Computed values

PBEsol predicts that NbMnFeAl [F-43m] has a net spin moment of 0.24 μB per atom.

WC gives BaLaPd2Sb2 [P-3m1] a mean density of states in a window of roughly ±0.2 eV centred on E$_F$ of 0.389 states/eV per atom.